* dissociation of adsorbed AlH(CH3)2Cl into Al(CH3)2Cl* and H* on Al-terminated Al3Ta(110): harmonic transition-state theory on rev-vdW-DF2 (remark: this method missed its lab check on barriers) log10 of the forward rate constant in s⁻¹ (200 °C) 7.9, log10 of the forward rate constant in s⁻¹ (300 °C) 8.5, log10 of the forward rate constant in s⁻¹ (400 °C) 9.0, log10 of the backward rate constant in s⁻¹ (300 °C, per site at unit coverages) 9.7
* H2O(a) → OH(a) + H(a) on the Mo(321) surface with a preadsorbed fluorine density of 10.8 atoms/nm², 1.11 nm² cell: harmonic transition-state theory on r2SCAN+rVV10//rev-vdW-DF2 (remark: the same calculation in rev-vdW-DF2 missed its lab check on clean surfaces' barriers; the barrier may be too high, as the path starts above the reactants' lowest state; the layer rearranges into a higher form than its reference, and a lower one may exist) log10 of the forward rate constant in s⁻¹ (200 °C) 4.9, log10 of the forward rate constant in s⁻¹ (300 °C) 6.1, log10 of the forward rate constant in s⁻¹ (400 °C) 7.0, log10 of the backward rate constant in s⁻¹ (300 °C, per site at unit coverages) -1.2, log10 of the reaction probability per collision from the gas (300 °C, if the layer doesn't block it) -4.4
* Pt2Si (space group I4/mmm), unsupported 0.61-nm-thick nanosheet with (112) faces, made, 3 atomic layers, 300 K, current along [11-1]: PBEsol on rescaled r2SCAN geometries (remark: not checked against measurements) ballistic conductance per width 5.59 G₀/nm, ballistic conductance per cross-sectional area 0.712 ×10¹⁵ S/m², ratio to the bulk's ballistic conductance per area 0.876, ratio to the bulk's conductivity (at the same constant relaxation time) 0.826
* gaseous ZnH(OH), name: hydrido(hydroxo)zinc: G0W0@ωB97X-D3(BJ)//ωB97X-D3(BJ) (remark: not checked against measurements) binding energy of occupied level 2 (counted from the highest, with levels of like energy grouped) 11.5 eV, binding energy of occupied level 3 (counted from the highest, with levels of like energy grouped) 12.4 eV, binding energy of occupied level 4 (counted from the highest, with levels of like energy grouped) 15.2 eV, binding energy of occupied level 5 (counted from the highest, with levels of like energy grouped) 17.7 eV, binding energy of occupied level 6 (counted from the highest, with levels of like energy grouped) 18.2 eV, binding energy of occupied level 7 (counted from the highest, with levels of like energy grouped) 29.8 eV
* HfO4Zr (space group Pc), substitutional Ga impurity at the Hf site next to a substitutional Y impurity at the Hf site, polar orthorhombic phase, Hf and Zr in alternate (001) planes, charge -1, spin 1/2, about C1 symmetry, nucleus: O with 1 Zr at 2.06 Å, 1 Hf at 2.10 Å and 1 Y at 2.15 Å, 2.92 Å from the atom with the most spin: HSE06 hybrid DFT (remark: a lower, rearranged state exists) principal ¹⁷O hyperfine value (smallest in size) -0.21 MHz, principal ¹⁷O hyperfine value (middle in size) -0.32 MHz, principal ¹⁷O hyperfine value (largest in size) -11.4 MHz, core-polarization part of the isotropic ¹⁷O hyperfine coupling 2.95 MHz
* bulk BP (F-43m) in which C substitutes for 6.25% of the P (N_C = 2.7×10²¹ cm⁻³), periodic array of neutral dopants, at the undoped r2SCAN lattice, no spin-orbit coupling: TASK on r2SCAN geometries (remark: not checked against measurements) Fermi level below the valence band edge (undoped host with as many holes in rigid bands) 0.623 eV, density of states at the Fermi level (undoped host with as many holes in rigid bands) 7e+21 per eV per cm³
* substitutional Cu on the Ta site in amorphous TaB2, mean over sites: RPBE on r2SCAN geometries (remark: not checked against measurements; a learned potential made the glass; some hops end in hardly any well; some hops differ from the host atom's; only 2 sites gave a value; sites were chosen for an easy hop of the host's atom) activation energy of the vacancy hop relative to Ta's own (barrier difference less binding) -1.91 eV
* bare Co(0001), ordered monolayer of the carboxylic acid C11H5F17O2 (R-COOH → RCOO* + ½ H2, R = 1H,1H,2H,2H-perfluorodecyl), 2.72 molecules per nm², 1 per cell: r2SCAN+rVV10 on rev-vdW-DF2 geometries (remark: not checked against measurements) reaction energy per molecule (from the uncoated surface and the gas, negative if favourable) -1.70 eV, work function of the uncoated surface 5.11 eV